Simulation summary

Sc5GaAl2 in I4/mcm was studied in r²SCAN, where its plasma frequency equals 2.05 eV, its rms Fermi velocity equals 1.89 ×10⁵ m/s, its resistivity times mean free path equals 24.5 ×10⁻¹⁶ Ω m², its lowest plasma frequency equals 1.51 eV, its highest plasma frequency equals 2.27 eV and its resistivity times mean free path along best axis equals 20.3 ×10⁻¹⁶ Ω m².

intermetallic Ca3Pt5Zn6 in Pmmn was studied in r²SCAN, where its plasma frequency equals 3.98 eV, its rms Fermi velocity equals 5.54 ×10⁵ m/s, its resistivity times mean free path equals 19.0 ×10⁻¹⁶ Ω m², its lowest plasma frequency equals 2.87 eV, its highest plasma frequency equals 5.04 eV and its resistivity times mean free path along best axis equals 11.6 ×10⁻¹⁶ Ω m².

Ag3Au in I4/mmm was studied in r²SCAN, where its plasma frequency equals 8.46 eV, its rms Fermi velocity equals 13.7 ×10⁵ m/s, its resistivity times mean free path equals 9.55 ×10⁻¹⁶ Ω m², its lowest plasma frequency equals 8.37 eV, its highest plasma frequency equals 8.65 eV and its resistivity times mean free path along best axis equals 9.05 ×10⁻¹⁶ Ω m².

Within r²SCAN, intermetallic Y3Mg2Pt3 in P6_3/mcm is found to have a plasma frequency of 2.76 eV, a rms Fermi velocity of 3.02 ×10⁵ m/s, a resistivity times mean free path of 22.6 ×10⁻¹⁶ Ω m², a lowest plasma frequency of 2.48 eV, a highest plasma frequency of 2.89 eV and a resistivity times mean free path along best axis of 21.5 ×10⁻¹⁶ Ω m².

Within r²SCAN, intermetallic LaNi4Zn8 in I4/mmm is found to have a plasma frequency of 4.58 eV, a rms Fermi velocity of 4.37 ×10⁵ m/s, a resistivity times mean free path of 11.0 ×10⁻¹⁶ Ω m², a lowest plasma frequency of 3.40 eV, a highest plasma frequency of 5.06 eV and a resistivity times mean free path along best axis of 9.28 ×10⁻¹⁶ Ω m².

Within r²SCAN, MgHfNi2 in P4/mmm is found to have a plasma frequency of 5.76 eV, a rms Fermi velocity of 5.67 ×10⁵ m/s, a resistivity times mean free path of 8.59 ×10⁻¹⁶ Ω m², a lowest plasma frequency of 5.68 eV, a highest plasma frequency of 5.94 eV and a resistivity times mean free path along best axis of 7.60 ×10⁻¹⁶ Ω m².

Within r²SCAN, intermetallic HfNb2Mn in Immm is found to have a plasma frequency of 5.00 eV, a rms Fermi velocity of 4.78 ×10⁵ m/s, a resistivity times mean free path of 10.0 ×10⁻¹⁶ Ω m², a lowest plasma frequency of 4.24 eV, a highest plasma frequency of 5.75 eV and a resistivity times mean free path along best axis of 7.50 ×10⁻¹⁶ Ω m².

Within r2SCAN+rVV10, the hafnium tin telluride Hf4SnTe5 in C2/m is found to have a plasma frequency of 3.17 eV, a rms Fermi velocity of 5.27 ×10⁵ m/s, a resistivity times mean free path of 27.4 ×10⁻¹⁶ Ω m², a lowest plasma frequency of 1.95 eV, a highest plasma frequency of 3.84 eV and a resistivity times mean free path along best axis of 20.4 ×10⁻¹⁶ Ω m².

intermetallic NiPdBi2 in P-3m1 was studied in r²SCAN, where its plasma frequency equals 6.32 eV, its rms Fermi velocity equals 7.54 ×10⁵ m/s, its resistivity times mean free path equals 10.0 ×10⁻¹⁶ Ω m², its lowest plasma frequency equals 5.58 eV, its highest plasma frequency equals 6.65 eV and its resistivity times mean free path along best axis equals 9.14 ×10⁻¹⁶ Ω m².

Within r2SCAN+rVV10, the vanadium selenide VSe2 in C2/m is found to have a plasma frequency of 2.11 eV, a rms Fermi velocity of 2.81 ×10⁵ m/s, a resistivity times mean free path of 38.4 ×10⁻¹⁶ Ω m², a lowest plasma frequency of 0.77 eV, a highest plasma frequency of 2.65 eV and a resistivity times mean free path along best axis of 24.7 ×10⁻¹⁶ Ω m².

LaPtAuIn in F-43m was studied in r²SCAN, where its plasma frequency equals 6.37 eV, its rms Fermi velocity equals 7.60 ×10⁵ m/s and its resistivity times mean free path equals 10.2 ×10⁻¹⁶ Ω m².

KI4 in P1 was studied in r2SCAN+rVV10, where its plasma frequency equals 4.38 eV, its rms Fermi velocity equals 14.6 ×10⁵ m/s, its resistivity times mean free path equals 37.5 ×10⁻¹⁶ Ω m², its lowest plasma frequency equals 0.10 eV, its highest plasma frequency equals 6.87 eV and its resistivity times mean free path along best axis equals 15.4 ×10⁻¹⁶ Ω m².

Within r²SCAN, the ytterbium nickel phosphide YbNi2P2 in I4/mmm is found to have a plasma frequency of 4.31 eV, a rms Fermi velocity of 4.28 ×10⁵ m/s, a resistivity times mean free path of 11.6 ×10⁻¹⁶ Ω m², a lowest plasma frequency of 3.96 eV, a highest plasma frequency of 4.92 eV and a resistivity times mean free path along best axis of 9.08 ×10⁻¹⁶ Ω m².

Within r²SCAN, the palladium platinum antimonide Pd4Pt4Sb in I4/mmm is found to have a plasma frequency of 5.01 eV, a rms Fermi velocity of 4.01 ×10⁵ m/s, a resistivity times mean free path of 9.08 ×10⁻¹⁶ Ω m², a lowest plasma frequency of 4.80 eV, a highest plasma frequency of 5.41 eV and a resistivity times mean free path along best axis of 7.79 ×10⁻¹⁶ Ω m².

the calcium iridium germanide CaIr4Ge2 in P4_2/mnm was studied in r²SCAN, where its plasma frequency equals 3.21 eV, its rms Fermi velocity equals 4.37 ×10⁵ m/s, its resistivity times mean free path equals 22.0 ×10⁻¹⁶ Ω m², its lowest plasma frequency equals 3.02 eV, its highest plasma frequency equals 3.57 eV and its resistivity times mean free path along best axis equals 17.0 ×10⁻¹⁶ Ω m².

Within r²SCAN, intermetallic Ti6RuAl in C2/m is found to have a plasma frequency of 2.47 eV, a rms Fermi velocity of 2.05 ×10⁵ m/s, a resistivity times mean free path of 18.2 ×10⁻¹⁶ Ω m², a lowest plasma frequency of 2.24 eV, a highest plasma frequency of 2.65 eV and a resistivity times mean free path along best axis of 16.2 ×10⁻¹⁶ Ω m².

intermetallic ZrAu6Zn5 in Cmmm was studied in r²SCAN, where its plasma frequency equals 5.21 eV, its rms Fermi velocity equals 7.89 ×10⁵ m/s, its resistivity times mean free path equals 15.0 ×10⁻¹⁶ Ω m², its lowest plasma frequency equals 3.97 eV, its highest plasma frequency equals 5.74 eV and its resistivity times mean free path along best axis equals 12.1 ×10⁻¹⁶ Ω m².

intermetallic CaPdPb in Pnma was studied in r²SCAN, where its plasma frequency equals 3.66 eV, its rms Fermi velocity equals 5.30 ×10⁵ m/s, its resistivity times mean free path equals 21.1 ×10⁻¹⁶ Ω m², its lowest plasma frequency equals 3.29 eV, its highest plasma frequency equals 3.86 eV and its resistivity times mean free path along best axis equals 18.7 ×10⁻¹⁶ Ω m².

Within r²SCAN, Mg2AgGa3 in Fmmm is found to have a plasma frequency of 6.92 eV, a rms Fermi velocity of 10.3 ×10⁵ m/s, a resistivity times mean free path of 11.4 ×10⁻¹⁶ Ω m², a lowest plasma frequency of 5.68 eV, a highest plasma frequency of 8.75 eV and a resistivity times mean free path along best axis of 7.94 ×10⁻¹⁶ Ω m².

Within r²SCAN, intermetallic YZr2Zn9 in R-3m is found to have a plasma frequency of 3.89 eV, a rms Fermi velocity of 4.77 ×10⁵ m/s, a resistivity times mean free path of 16.8 ×10⁻¹⁶ Ω m², a lowest plasma frequency of 3.88 eV, a highest plasma frequency of 3.89 eV and a resistivity times mean free path along best axis of 16.8 ×10⁻¹⁶ Ω m².

Within r²SCAN, the palladium gold silicide PdAuSi in F-43m is found to have a plasma frequency of 8.56 eV, a rms Fermi velocity of 10.4 ×10⁵ m/s and a resistivity times mean free path of 7.08 ×10⁻¹⁶ Ω m².

Within r²SCAN, intermetallic Y5Pd4Zn in P4/mmm is found to have a plasma frequency of 4.77 eV, a rms Fermi velocity of 5.58 ×10⁵ m/s, a resistivity times mean free path of 12.6 ×10⁻¹⁶ Ω m², a lowest plasma frequency of 4.48 eV, a highest plasma frequency of 4.90 eV and a resistivity times mean free path along best axis of 11.8 ×10⁻¹⁶ Ω m².

intermetallic CaPdSn2 in Cmcm was studied in r²SCAN, where its plasma frequency equals 4.66 eV, its rms Fermi velocity equals 7.78 ×10⁵ m/s, its resistivity times mean free path equals 18.5 ×10⁻¹⁶ Ω m², its lowest plasma frequency equals 4.49 eV, its highest plasma frequency equals 4.85 eV and its resistivity times mean free path along best axis equals 16.4 ×10⁻¹⁶ Ω m².

the titanium zinc silicide Ti2Zn5Si in Pbam was studied in r²SCAN, where its plasma frequency equals 3.74 eV, its rms Fermi velocity equals 4.52 ×10⁵ m/s, its resistivity times mean free path equals 17.6 ×10⁻¹⁶ Ω m², its lowest plasma frequency equals 3.34 eV, its highest plasma frequency equals 4.42 eV and its resistivity times mean free path along best axis equals 12.5 ×10⁻¹⁶ Ω m².

Ta3Nb4Rh in P4/mmm was studied in r²SCAN, where its plasma frequency equals 5.73 eV, its rms Fermi velocity equals 4.71 ×10⁵ m/s, its resistivity times mean free path equals 7.77 ×10⁻¹⁶ Ω m², its lowest plasma frequency equals 4.46 eV, its highest plasma frequency equals 6.26 eV and its resistivity times mean free path along best axis equals 6.42 ×10⁻¹⁶ Ω m².

Within r²SCAN, Hf2Ti4C3S3 in C2/c is found to have a plasma frequency of 2.54 eV, a rms Fermi velocity of 3.84 ×10⁵ m/s, a resistivity times mean free path of 32.4 ×10⁻¹⁶ Ω m², a lowest plasma frequency of 1.84 eV, a highest plasma frequency of 2.83 eV and a resistivity times mean free path along best axis of 26.3 ×10⁻¹⁶ Ω m².

the cesium potassium copper chloride Cs2KCu2Cl6 in C2/m was studied in r2SCAN+U+rVV10, where its plasma frequency equals 0.80 eV, its rms Fermi velocity equals 1.17 ×10⁵ m/s, its resistivity times mean free path equals 94.6 ×10⁻¹⁶ Ω m², its lowest plasma frequency equals 0.09 eV, its highest plasma frequency equals 1.36 eV and its resistivity times mean free path along best axis equals 32.5 ×10⁻¹⁶ Ω m².

Within r²SCAN, Ba3Ag2In9 in Immm is found to have a plasma frequency of 2.93 eV, a rms Fermi velocity of 5.84 ×10⁵ m/s, a resistivity times mean free path of 35.2 ×10⁻¹⁶ Ω m², a lowest plasma frequency of 2.43 eV, a highest plasma frequency of 3.24 eV and a resistivity times mean free path along best axis of 29.4 ×10⁻¹⁶ Ω m².

Within r²SCAN, Zr4Ni in C2/m is found to have a plasma frequency of 3.11 eV, a rms Fermi velocity of 2.75 ×10⁵ m/s, a resistivity times mean free path of 15.0 ×10⁻¹⁶ Ω m², a lowest plasma frequency of 2.57 eV, a highest plasma frequency of 3.39 eV and a resistivity times mean free path along best axis of 12.1 ×10⁻¹⁶ Ω m².

intermetallic LaPtAl2 in Cmcm was studied in r²SCAN, where its plasma frequency equals 3.76 eV, its rms Fermi velocity equals 5.36 ×10⁵ m/s, its resistivity times mean free path equals 19.9 ×10⁻¹⁶ Ω m², its lowest plasma frequency equals 3.22 eV, its highest plasma frequency equals 4.51 eV and its resistivity times mean free path along best axis equals 14.2 ×10⁻¹⁶ Ω m².

the barium platinum phosphide Ba2Pt5P in I4mm was studied in r²SCAN, where its plasma frequency equals 3.68 eV, its rms Fermi velocity equals 7.83 ×10⁵ m/s, its resistivity times mean free path equals 29.4 ×10⁻¹⁶ Ω m², its lowest plasma frequency equals 1.12 eV, its highest plasma frequency equals 4.44 eV and its resistivity times mean free path along best axis equals 20.4 ×10⁻¹⁶ Ω m².

Within r²SCAN, intermetallic La8PdZn2 in C2/m is found to have a plasma frequency of 2.30 eV, a rms Fermi velocity of 2.50 ×10⁵ m/s, a resistivity times mean free path of 25.1 ×10⁻¹⁶ Ω m², a lowest plasma frequency of 1.98 eV, a highest plasma frequency of 2.62 eV and a resistivity times mean free path along best axis of 19.3 ×10⁻¹⁶ Ω m².